| Compound | Space group | System | Method | Remark | me* [mₑ] |
|---|---|---|---|---|---|
| TiHfPbSrO6 | Pmmm, #47 | +3% (001) biaxial strain, out-of-plane dimension fixed | LDA | - | 0.71 |
| Pb2ZrTiO6 | I4mm | - | vdW-DF-cx | doubtful | 0.76 |